| Compound | Space group | System | experimental value | Theory | Remark | Result |
|---|---|---|---|---|---|---|
| CoCuSn2 | #164 | (10-10) face, film thickness 13.8 Å | - | PBE | doubtful: it includes the strain energy of another functional's geometry | surface energy 1.0 J/m2 |
| ordered Sn0.125Si0.875 | #215 | - | - | PBE | - | bulk modulus 78 GPa |
| InN | F-43m | (110) surface, 5.4 Å film | bulk InN (zincblende, F-43m): band gap 0.61 eV (direct) | LDA | - | calculated smallest direct gap 0.745 eV |
| Si6CGe5 | P3m1 | neutral Ge vacancy (site 1 of 5), 36-atom cell | - | optB86b-vdW | - | density of states within about 0.4 eV of the Fermi level 0.219 states/eV per atom |